First-principles data

ZnTaNbO6 (space group P21212) by r2SCAN => volume 11.4 Å³/atom
BaSrLaAlSe5 (space group Fmmm) by r²SCANh => magnetization M 0.00 μ_B/atom
TiTa3Ni12 (space group P4/mmm) by r2SCAN => bulk modulus K 235 GPa
Fe3Al13 (space group R3c), (10-11) surface, no spin by r2SCAN => surface energy σ 1.39 J m⁻²
Rb2CdZnH2Te2 (space group Pna21) by r²SCAN+rVV10 => bulk modulus K 26 GPa
LiWO2 (space group P-1), (021) face by r2SCAN => surface energy σ 1.74 J m⁻²
SrAlSiN3 (space group Cc) by r²SCAN+rVV10 => G 102 GPa, Young's modulus of elasticity 256 GPa
HfZnAs2 (space group P3m1) by HSE06 => calculated electronic band gap 0.00 eV
Zr2IrAu3 (space group Amm2) by r2SCAN => volumetric mass density 14.65 g/cm^3, formation energy with respect to competing phases -14 meV/atom, DOS at the Fermi level 0.31 per eV per atom
Sn5Te6 (space group C2/m) by r2SCAN => magnetization M 0.00 μ_B/atom
Rb5CuO3 (space group Immm) by r²SCAN+rVV10 => heat of formation -1.11 eV per atom
Cd13TeS12 (space group R-3), (4-1-32) face by r²SCAN+rVV10 => ionization energy 5.43 eV
Cu6Ge5O14(CO4) (space group P-1) by r²SCAN+U => heat of formation -1.34 eV per atom
Ba2Si2Te (space group I-42d) by r2SCAN => heat of formation -0.95 eV per atom
Ba2LuNbO6 (space group Fm-3m) by LDA => volume 14.1 Å³/atom
CuVO2 (space group C2/m) by r²SCAN+U => bulk modulus K 160 GPa